First-principles data

Formula & Symmetry & Case & Functional & Result \\
\hline
Ga$_4$SnSe$_7$ & Pc, No. 7 & - & HSE06 & min[E$_{CB2}$(k) − E$_{CB1}$(k)] for k near the CBM (HSE06, up to 5 eV) 0.08 eV \\
Tl2SnAs2S6 & P-3 & - & HSE06 & min[E$_{CB2}$(k) − E$_{CB1}$(k)] for k near the CBM (HSE06, up to 5 eV) 1.19 eV; larger of the average electron and hole effective masses in HSE06 0.942 m_0 \\
Ba$_3$Ge$_2$Sb$_4$ & P2$_1$/c, No. 14 & - & HSE06 & min[E$_{CB2}$(k) − E$_{CB1}$(k)] for k near the CBM (HSE06, up to 5 eV) 0.00 eV \\
ordered CdSe$_{0.2}$S$_{0.8}$ & P2$_1$, No. 4 & carriers: electrons & HSE06 & min[E$_{CB2}$(k) − E$_{CB1}$(k)] for k near the CBM (HSE06, up to 5 eV) 1.54 eV \\
BaYCuTe$_3$ & Cmcm, No. 63 & - & HSE06 & min[E$_{CB2}$(k) − E$_{CB1}$(k)] for k near the CBM (HSE06, up to 5 eV) 0.49 eV; heavier of the HSE06 electron and hole DOS masses 0.508 m_0 \\
KZnSb & P$\bar{6}$m2, No. 187 & - & HSE06 & min[E$_{CB2}$(k) − E$_{CB1}$(k)] for k near the CBM (HSE06, up to 5 eV) 1.04 eV \\
HgIn2S4 & Fd-3m & - & HSE06 & min[E$_{CB2}$(k) − E$_{CB1}$(k)] for k near the CBM (HSE06, up to 5 eV) 0.82 eV \\
SrZnAsF & P4/nmm, No. 129 & - & HSE06 & min[E$_{CB2}$(k) − E$_{CB1}$(k)] for k near the CBM (HSE06, up to 5 eV) 0.55 eV \\
BaSnS$_2$ & P2$_1$/c, No. 14 & - & HSE06 & min[E$_{CB2}$(k) − E$_{CB1}$(k)] for k near the CBM (HSE06, up to 5 eV) 0.38 eV \\